With LAK on r2SCAN geometries, we obtain for an O atom (bonded to 3 In at 2.08 to 2.10 Å) in non-crystalline In$_{2}$O$_{3}$ (defect-free, quenched sample 4) (remark: such values missed their lab check; a learned potential made the glass) a quadrupole coupling C_Q of ¹⁷O of 4.02 MHz. Calculations on a wurtzite-phase Al$_{0.67}$Sc$_{0.33}$N (0001) layer between two grounded Ti-terminated TiN (111) contacts (8 cation planes thick, ordered alloy with zigzag chains of the rarer cation, rock-salt TiN strained to fit the film, single domain, with 1/3 N added for each outermost cation at its top interface, polarized away from the top interface) with r2SCAN+rVV10 (remark: not checked against measurements; the electrode is strained by up to 5.6%; an interface reacted; carriers spilled into the film in r2SCAN+rVV10, so barriers and fields reflect a pinned band edge, not the interface) yield a shift of the top interface's electron barrier from the stoichiometric interface's of -1.12 eV. With rev-vdW-DF2, we obtain for an ordered monolayer of the phosphonic acid C12H11O3P (R-PO(OH)2 → RPO3H* + H*, R = biphenyl-4-yl, H* on a surface anion) on Al$_{2}$O$_{3}$(0001) (α phase, clean surface) (3.41 molecules per nm², 2 per cell) (remark: protons moved, so the layer isn't quite the equation's product; includes a rearrangement of the surface) a mean number of bonds to the surface of 2.5 per molecule and a mean bond length from the molecule's O to the surface's Al of 1.90 Å. With DD-RSH-CAM, we obtain for a substitutional cadmium impurity at the zirconium site (Cd$_{\mathrm{Zr}}$) in ferroelectric orthorhombic ZrO$_{2}$ (remark: this charge state isn't settled) a distance from the Cd atom to its nearest neighbour, O (charge +2) of 2.17 Å, a displacement of the Cd atom from the lattice site (charge +2) of 0.16 Å, a distance from the Cd atom to its nearest neighbour, O (charge +1) of 2.13 Å, a displacement of the Cd atom from the lattice site (charge +1) of 0.13 Å, a distance from the Cd atom to its nearest neighbour, O (charge 0) of 2.13 Å and a displacement of the Cd atom from the lattice site (charge 0) of 0.10 Å. With RPBE at r2SCAN's lattice, we obtain for an aluminum–hydrogen defect pair (Al$_{\mathrm{Si}}$–H$_{\mathrm{i}}$) in β-Si$_{3}$N$_{4}$ (space group P6$_{3}$/m, No. 176) (charge 0, C1 symmetry, local vibrational mode: the 2nd highest of 5, a bend or wag of H across its bond to N) a harmonic wavenumber of 1342 cm-1. With HSE06, we obtain for polar o-HfO$_{2}$ with 75% of the cations replaced by Zr (stress-free, one quasi-random Zr24Hf8O64 cell) a mean static permittivity (at fixed strain) of 23.7, a static permittivity along the long axis a (at fixed strain) of 20.3, a static permittivity along b (at fixed strain) of 25.7 and a static permittivity along the polar axis c (at fixed strain) of 25.0. With harmonic transition-state theory on RPBE//rev-vdW-DF2, we obtain for the reaction Ru(PF3)* → Ru* + PF3* on Ru(0001) a log10 of the backward rate constant in s⁻¹ (300 °C, per site at unit coverages) of 7.6. Calculations on the transition state of the gas-phase protolysis Ru(EtCp)2 + HI → Ru(EtCp)I + EtCpH (singlet path; EtCpH: 1-ethylcyclopentadiene) with ωB97X-D3(BJ) yield a magnitude of the imaginary frequency of 301 cm-1 and a total Hirshfeld charge on the first reactant's atoms of 0.55 e. Calculations on yttrium-doped wurtzite GaN (50% of cation sites) (stress-free, one quasi-random Ga24Y24N48 cell) with r2SCAN (remark: not checked against measurements) yield a lattice constant a of 3.575 Å and a lattice constant c of 5.221 Å. With rev-vdW-DF2, we obtain for CH2CN adsorbed on W(110) (remark: this method missed its lab check) a formation energy (against CH4(g), NH3(g) and H2(g)) of 0.97 eV. With r2SCAN, we obtain for an O atom (bonded to 1 In, 1 Ga and 1 Zn; 2.77 Å from the defect) at an O vacancy holding one H (charge -1; as H on metal; the missing O was bonded to 2 In, 1 Ga and 1 Zn; nearest metals Zn at 1.8 Å, In at 1.8 Å, Ga at 1.9 Å, In at 2.7 Å and Ga at 3.3 Å) in melt-quenched amorphous InGaZnO$_{4}$ (quench rate 270 K/ps) (remark: such values missed their lab check; a learned potential made the glass; it may ionize in a larger cell; metals trap two of the electrons, and in HSE06 such forms are almost never as stable as charge +1; includes a lasting rearrangement of the glass) a quadrupole coupling C_Q of ¹⁷O of 5.41 MHz and a field-gradient asymmetry η of 0.38. Calculations on the 12 O atoms (those within 4 Å of the defect) at an O vacancy holding one H (charge +1; as H on metal; the missing O was bonded to 3 In and 1 Zn; nearest metals Zn at 1.9 Å, In at 2.2 Å, In at 2.3 Å, In at 2.7 Å and Zn at 3.6 Å) in a-InGaZnO (In:Ga:Zn = 1:1:2) with r2SCAN (remark: not checked against measurements; a learned potential made the glass; includes a lasting rearrangement of the glass; without the cell's charged background, about 0.2 eV higher per unit of positive charge) yield a mean initial-state O 1s binding-energy shift (relative to the same atoms without the defect) of 0.06 eV. Calculations on Mn substituting for Al at the (211) twin boundary in θ-CuAl2 (2.71 solute atoms per nm²) with r2SCAN (remark: may include another fault beside the boundary) yield a shortest Mn-Al distance of 2.62 Å, a shortest Mn-Cu distance of 2.64 Å, a Bader charge of the Mn solute of 0.41 e, an expansion normal to the boundary, relative to the clean one of 0.00 Å and a magnetic moment of the Mn solute of 3.70 μB. With r2SCAN+rVV10, we obtain for wurtzite ZnO co-doped with Na (4.17% of cation sites) and Sc (4.17% of cation sites) (stress-free, one quasi-random Zn44Na2Sc2O48 cell) a mean Born effective charge of O (perpendicular to c) of -2.08 e and a mean Born effective charge of O (along c) of -2.13 e. Calculations on anatase TiO$_{2}$ with 1 O replaced by S in a supercell of 8 formula units (stress-free) with PBEsol (remark: the same calculation in r2SCAN+rVV10 missed its lab check; these methods wrongly put other TiO2 phases below rutile) yield an energy relative to the rutile phase of -46.9 meV per formula unit. Calculations on Al,Y-codoped polar orthorhombic (Pca2_1) Hf$_{0.5}$Zr$_{0.5}$O$_{2}$ with Al on 3.12% and Y on 3.12% of the cation sites and compensating vacancies on 1.56% of the O sites (stress-free, one quasi-random Hf15Zr15AlYO63 cell) with r2SCAN yield a mean static permittivity (at fixed strain) of 23.9, a static permittivity along the long axis a (at fixed strain) of 19.8, a static permittivity along b (at fixed strain) of 25.6 and a static permittivity along the polar axis c (at fixed strain) of 26.2. With r2SCAN+rVV10 on rescaled rev-vdW-DF2 geometries, we obtain for N-doped Mo(111) (one substitutional N in the topmost layer) (N relaxes off the site) (remark: the same calculation in rev-vdW-DF2 missed its lab check on pure metals) a substitution energy (N taken from gaseous NH3 minus 3/2 H2, Mo returned to solid Mo) of -0.19 eV and a segregation energy (from the like site 5.2 Å deep, negative if this site is favored) of -2.94 eV. Calculations on the reaction Ga(CH3)* + 2 F* → Ga vacancy + GaF2(CH3)(g) at a top Ga atom (originally bonded to 3 F and 2 O) on surface-fluorinated β-Ga$_{2}$O$_{3}$(010), 11.6 F nm⁻² (1.37 nm² cell) with HSE06-D3(BJ)//r2SCAN+rVV10 (remark: not checked against measurements; the surface is metastable, as it has a lower form) yield a desorption energy of the etch product of 4.11 eV. With r2SCAN-D4//ωB97X-D3(BJ), we obtain for gaseous Si(NMe2)3(OH) (name: tris(dimethylamino)(hydroxy)silane) (remark: not checked against measurements) a vertical ionization energy of 7.19 eV and an adiabatic ionization energy of 6.79 eV. With RPBE ΔSCF on r2SCAN+rVV10 geometries, we obtain for an O atom (in C5MoO5; bonded to C; O-C 1.13 Å) of reacted Mo(CO)6 (split into C5MoO5 (on Ir and O) and CO (on Ir)) on Ir(111)-(2×2) with 0.25 ML of O in fcc sites (coverage 0.98 per nm²) (remark: its lab check passed, but had no case like this; other products may be lower; a charge-transfer final state, so the main line may lie higher) a core-level O 1s binding energy (from the Fermi level, calibrated to one measured line) of 532.62 eV. With PBE0-D3(BJ)//ωB97X-D3(BJ), we obtain for the gas-phase dissociation CHI → CH + I (remark: not checked against measurements; a ground state's spin is unsure) a bond dissociation energy at 0 K of 2.81 eV. Calculations on a silicon–hydrogen defect pair (Si$_{\mathrm{Ga}}$–H$_{\mathrm{i}}$) in wurtzite GaN (space group P6$_{3}$mc, No. 186) (in its lowest form at each charge) with DD-r2SCAN (remark: the pair may not be bound; not checked against measurements) yield a transition level above valence band (+2/0) of 2.52 eV, a pressure coefficient of the transition level's height above the valence band (+2/0) of -16 meV/GPa and a pressure coefficient of the transition level's depth below the conduction band (+2/0) of 54 meV/GPa. Calculations on decomposition of surface-bound Nb(CH$_{3}$NCH$_{2}$) to Nb* and CH$_{3}$NCH$_{2}$* on Si-terminated NbSi$_{2}$ (10-12) with r2SCAN+rVV10//rev-vdW-DF2 (remark: this method puts whole depositions too far uphill; the surface itself rearranges) yield a reaction energy (each species adsorbed separately) of 0.09 eV. With scalar-relativistic r2SCAN, we obtain for a pair of neutral N and Sr atoms in vacuum (lowest electronic state found, spin-unrestricted) an expectation value of S² (1.6 Å apart) of 0.76, an expectation value of S² (1.8 Å apart) of 0.76 and an expectation value of S² (2 Å apart) of 0.76.